First-principles data

| compound | case | method | remark | electron energy E_max at peak ionization cross section [eV] |
|---|---|---|---|---|
| gaseous AlMe(OtBu) | name: (tert-butoxo)(methyl)aluminium | binary-encounter-Bethe (BEB) theory on G0W0 levels//ωB97X-D3(BJ) | not checked against measurements | 71 |